formula  system  method  remark  result
t-ZrO<sub>2</sub> (110) slab in vacuum (P42/nmc, 6 cation layers)  hkl in the 3.6 × 3.6 × 5.2 Å cell setting, O → 2 Cl substitution at a coverage of 1 per 26 Å² on each surface  HSE06 on r2SCAN+rVV10 geometries  not checked against measurements; it may have no barrier to the lower form; only metastable; the k-mesh can miss a band edge  χ (from bulk CBM, face with higher E<sub>vac</sub>) 4.06 eV; bulk-based EA of the surface with the lower E<sub>vac</sub> 4.04 eV
vacuum-separated Hf<sub>0.5</sub>Zr<sub>0.5</sub>O<sub>2</sub> (100) slab containing 6 cation planes and constructed from the antipolar orthorhombic structure (space group Pbca)  indexed on a 10.0 × 5.2 × 5.1 Å cell, Hf and Zr in alternate planes, in-plane lattice relaxed, with areas as cut, bare  one-shot HSE06 on r2SCAN+rVV10 orbitals and geometries  not checked against measurements; the k-mesh can miss a band edge  bulk-referenced electron affinity (average of the two surfaces) 3.00 eV
a free-standing (101) film of 7 cation layers cut from polar orthorhombic (Pca21) HfO2  polar axis c, bare  HSE06 on r2SCAN+rVV10 geometries  not checked against measurements; it may have no barrier to the lower form; only metastable; the k-mesh can miss a band edge  χ (bulk CBM, P⁺ surface) 0.21 eV; E<sub>ea</sub> relative to the bulk conduction-band edge (negatively polarised face) 2.64 eV